At the r2SCAN+rVV10 level, the reaction SiH2Cl2(g) → SiHCl2* + H* (dissociative adsorption; SiHCl2 goes to the Ge rest atom and H to the Ge adatom) at an adatom and the nearest rest atom (bare Ge and bare Ge) on clean Ge(111)-2×2 with adatoms (1.66 nm² cell) shows a Si-Ge distance at the transition state (a bond that the reaction forms) of 2.49 Å, a H-Ge distance at the transition state (a bond that the reaction forms) of 1.92 Å, a Si-H distance at the transition state (a bond that the reaction breaks) of 1.61 Å and a lower bound on the transition state's imaginary frequency of 50 cm-1.